DFT results

Calculations on AlSiS (R-3m) (P = 1 GPa) with rev-vdW-DF2 yield an average volume per atom of 21.0 A^3/atom. With HSE06, we obtain for ordered InAs0.25P0.75 (Pm-3m) (-1% [110] uniaxial strain) an average volume per atom of 21.1 A^3/atom. Calculations on IBrCl2 (P-1) (P = 2 GPa) with vdW-DF3-opt2 yield an average volume per atom of 27.8 A^3/atom. Calculations on ordered Zn2AsI0.5Br0.5 (I-4) ((100) in-plane biaxial strain of -1.6%) with MACE-MPA-0 (machine-learned potential) yield an average volume per atom of 27.1 A^3/atom.